- lanthanum-doped wurtzite AlN (8.33% of cation sites) with dopants filling consecutive basal planes in turn, unstrained Al₄₄La₄N₄₈ supercell: r2SCAN+rVV10 (remark: this method missed its lab check) kt2 (electromechanical coupling) 7.5 %